Calculated properties

GGA-PBEsol run on Ca1 Ir1 Pt1 Si2 [No. 129], neutral calcium-site vacancy, 30-site supercell finished: average DOS within approximately ±0.4 eV of the Fermi level = 0.387 states/eV per atom
r²SCAN run on Ag3O2 [R-3m] finished: average DOS within approximately ±0.4 eV of the Fermi level = 0.541 states/eV per atom
HSE run on Ge1 N1 Ta3 [No. 63], bismuth at the germanium position, 1 of 6 replaced finished: average DOS within approximately ±0.4 eV of the Fermi level = 0.325 states/eV per atom
r²SCAN run on Al6 Ti1 W1 [No. 12] finished: average DOS within approximately ±0.4 eV of the Fermi level = 0.240 states/eV per atom
HSE run on Cu1 Mg1 O2 [No. 67], silver at the copper position, 1 of 8 replaced (remark: doubtful: the cells may differ in a second way, such as a distortion that only some of them made, so their differences needn't come from the stated change) finished: average DOS within approximately ±0.4 eV of the Fermi level = 0.077 states/eV per atom
r²SCAN+rVV10 run on C1 N1 P2 V4 [No. 164], neutral nitrogen on the phosphorus site, 32-site supercell finished: average DOS within approximately ±0.4 eV of the Fermi level = 0.593 states/eV per atom
SOGGA run on Nb1 Ru3 Si2 [No. 123] (remark: doubtful) finished: average DOS within approximately ±0.4 eV of the Fermi level = 0.561 states/eV per atom
v2-sregTM run on TiNiAl5 [Cm] finished: average DOS within approximately ±0.4 eV of the Fermi level = 0.518 states/eV per atom
HSE run on Al2 Pd1 [No. 225], calcium at the palladium position, dopant: Ca, 12.5% finished: average DOS within approximately ±0.4 eV of the Fermi level = 0.271 states/eV per atom
rVV10 run on TaMo3Se8 [Imm2], Sc substituting for Mo (site 2 of 2), 1 in 6 finished: average DOS within approximately ±0.4 eV of the Fermi level = 0.618 states/eV per atom
HSE12s run on Ge3 Ni2 Sc1 [No. 69] finished: average DOS within approximately ±0.4 eV of the Fermi level = 0.370 states/eV per atom
BEEF-vdW run on Zr4V3Fe3W2 [R-3m] finished: average DOS within approximately ±0.4 eV of the Fermi level = 1.201 states/eV per atom, spin polarisation of the electronic states near the Fermi level = 0.72 %, largest atomic spin magnetic moment = 1.773 μ_B
HSE run on Pd2 Zr1 [No. 139], neutral zirconium-site vacancy, 27-site supercell finished: average DOS within approximately ±0.4 eV of the Fermi level = 0.470 states/eV per atom
AM05 run on Nb2AlC MAX phase [P63/mmc], Br substituting for C, 1 in 8 finished: average DOS within approximately ±0.4 eV of the Fermi level = 0.402 states/eV per atom
GGA-PBEsol run on Pd3ZnIn2 [P4/mmm], Pt substituting for Pd (next to 4 In, 6 Pd and 4 Zn), 1 in 12 finished: average DOS within approximately ±0.4 eV of the Fermi level = 0.377 states/eV per atom
r²SCAN+SOC run on rhombohedral LaCuO3, lutetium at the lanthanum position, 1 of 8 replaced finished: average DOS within approximately ±0.4 eV of the Fermi level = 0.254 states/eV per atom
HSE run on As1 P2 Sb3 Sc6 [No. 12] finished: average DOS within approximately ±0.4 eV of the Fermi level = 0.142 states/eV per atom
r²SCAN run on C4 Cr1 Hf1 Ti2 [No. 2], oxygen at the carbon position (next to 2 Cr, 1 Hf and 3 Ti), 1 of 16 replaced finished: average DOS within approximately ±0.4 eV of the Fermi level = 0.265 states/eV per atom, spin polarisation of the electronic states near the Fermi level = 45.90 %, total spin magnetic moment of the cell = 8.246 μ_B, largest atomic spin magnetic moment = 2.099 μ_B
optB88-vdW run on 2H-niobium(IV) sulfide, rhenium at the niobium position, dopant: Re, 25% finished: average DOS within approximately ±0.4 eV of the Fermi level = 0.643 states/eV per atom
r²SCAN+SOC run on Fe1 Ru2 Sc3 Si3 [No. 38] finished: average DOS within approximately ±0.4 eV of the Fermi level = 0.368 states/eV per atom, largest atomic spin magnetic moment = 1.135 μ_B, magnitude of the largest atomic orbital magnetic moment = 0.018 μ_B
MS-B86bl run on Sc4 Si1 Te3 [No. 13] finished: average DOS within approximately ±0.4 eV of the Fermi level = 0.433 states/eV per atom
r²SCAN+SOC run on Bi1 Ga3 [No. 99], antimony at the bismuth position, 1 of 8 replaced finished: average DOS within approximately ±0.4 eV of the Fermi level = 0.425 states/eV per atom
HSE run on hP16-tungsten triboride, oxygen at the boron position, 1 of 36 replaced finished: average DOS within approximately ±0.4 eV of the Fermi level = 0.101 states/eV per atom
rev-vdW-DF2 run on Se3 Ta1 Te1 W1 [No. 187], neutral selenium-site vacancy (site 3 of 3), 36-site supercell finished: average DOS within approximately ±0.4 eV of the Fermi level = 0.514 states/eV per atom